Calculated properties

Crystal; Space group; Case; Functional; Remark; Result
ZrBi2SrO6; R3; conduction-band electrons; HSE06+SOC; -; "Seebeck coefficient α for a doping density of 1e+18/cm³ at 600 K -673 μV/K; Seebeck coefficient α for a doping density of 1e+19/cm³ at 600 K -475 μV/K; Seebeck coefficient α for a doping density of 1e+20/cm³ at 600 K -279 μV/K; Seebeck coefficient α for a doping density of 1e+21/cm³ at 600 K -101 μV/K"
Sb2AsSe2; C2/m; -; HSE06+SOC; -; "intrinsic electron or hole concentration at 300 K 2.6e+16 per cm³; intrinsic electron or hole concentration at 600 K 1.2e+18 per cm³; intrinsic electron or hole concentration at 900 K 6.4e+18 per cm³"
Ca3Cu2O4Cl2; I4/mmm; at 300 K; r2SCAN; -; "frequency below which phonons contribute 50% of κ_L 112 cm^-1; frequency below which phonons contribute 90% of κ_L 330 cm^-1"
Li3In2(PO4)3; R-3; holes; HSE06+SOC; The holes are so heavy that they may hop rather than move in bands, which the calculation assumes; "Seebeck coefficient α for a doping density of 1e+18/cm³ at 600 K 806 μV/K; Seebeck coefficient α for a doping density of 1e+19/cm³ at 600 K 608 μV/K; Seebeck coefficient α for a doping density of 1e+20/cm³ at 600 K 410 μV/K; Seebeck coefficient α for a doping density of 1e+21/cm³ at 600 K 212 μV/K"
TiZrN2; P4/mmm; -; r2SCAN; -; "superconducting pairing gap 2.9 meV; relative variation of the superconducting energy gap Δ 47 %; London magnetic penetration depth 37 nm; coherence length in the superconducting state 28 nm; phonon-enhanced Sommerfeld coefficient 8.0 mJ/(K² mol of formula units); N(E_F) for both spins 0.41 per eV per atom"
alpha-Eu2GeS4; -; -; r2SCAN; -; "spontaneous polarisation 14.3 μC/cm2; upper limit of the energy barrier to polarisation reversal 6.7 meV/atom; polar well depth ΔE per atom (upper bound) 6.7 meV/atom; ideal polarisation reversal field (upper limit) 4.7 MV/cm; energy of the nonpolar reference structure relative to the polar phase 6.7 meV/atom"
ZnBiO2F; P4mm; conduction-band electrons; r²SCAN+SOC; -; "Seebeck coefficient α for a doping density of 1e+18/cm³ at 300 K -412 μV/K; Seebeck coefficient α for a doping density of 1e+19/cm³ at 300 K -217 μV/K; Seebeck coefficient α for a doping density of 1e+20/cm³ at 300 K -64 μV/K"
AlInAg2Se4; I-4; -; r²SCAN and r²SCAN+rVV10; signs depend on the cell's orientation; "ionic contribution to the clamped EO tensor element r41 -1.37 pm/V; ionic contribution to the clamped EO tensor element r63 -1.08 pm/V; ionic contribution to the clamped EO tensor element r51 -0.03 pm/V; ionic contribution to the clamped EO tensor element r13 -0.09 pm/V"
BiIn2GaS6; P21/m; holes; r²SCAN+SOC; -; "Seebeck coefficient α for a doping density of 1e+18/cm³ at 600 K 734 μV/K; Seebeck coefficient α for a doping density of 1e+19/cm³ at 600 K 536 μV/K; Seebeck coefficient α for a doping density of 1e+20/cm³ at 600 K 338 μV/K; Seebeck coefficient α for a doping density of 1e+21/cm³ at 600 K 147 μV/K"
Sr3VO6; Cmc21; -; r2SCAN; -; specific heat c_v at 298 K 0.493 J/(g K)
Ga5As3S3; Pmm2; valence-band holes; HSE06+SOC; -; "(PF/τ)_max (300 K) 6.3 ×10¹⁰ W/(m K² s); (PF/τ)_max (600 K) 12 ×10¹⁰ W/(m K² s); (PF/τ)_max (900 K) 18 ×10¹⁰ W/(m K² s)"
rubidium dysprosium sulfate (RbDy(SO4)2); Pnna; at 600 K; r2SCAN; -; "frequency below which phonons contribute 50% of κ_L 48 cm^-1; frequency below which phonons contribute 90% of κ_L 153 cm^-1"
O3-sodium cobalt oxide; R-3m; -; r²SCAN+U; -; "high-frequency relative permittivity 4.88; ε_ionic 2.94; refractive index 2.21; n_max − n_min 0.585; R (below E_g) 0.142; electronic dipole polarizability 5.01 Å³ per formula unit"
La3SnO; Pm-3m; -; PBEsol+SOC; -; "superconducting pairing gap 0.34 meV; relative variation of the superconducting energy gap Δ 34 %; London magnetic penetration depth 53 nm; coherence length in the superconducting state 190 nm; phonon-enhanced Sommerfeld coefficient 17 mJ/(K² mol of formula units); N(E_F) for both spins 0.89 per eV per atom"
AgSbO3; Fd-3m; electrons; r²SCAN+SOC; The undoped crystal's own electrons and holes change the coefficient by 10 μV/K or more up to 10¹⁸ per cm³ at 900 K, and the second set's often at heavier doping and lower temperature too. Those values hang on the gap, and on giving electrons and holes the same relaxation time. r2SCAN usually makes a gap too narrow. HSE06 gives these bands a gap of 2.00 eV; "Seebeck coefficient α for a doping density of 1e+18/cm³ at 900 K -396 μV/K; Seebeck coefficient α for a doping density of 1e+19/cm³ at 900 K -268 μV/K; Seebeck coefficient α for a doping density of 1e+20/cm³ at 900 K -104 μV/K"
NaAlO2; P41212; at 300 K; r2SCAN; -; "lattice thermal conductivity along the a axis 4.1 W/(m K); κ_lat (b axis) 4.1 W/(m K); κ_lat (c axis) 6.7 W/(m K)"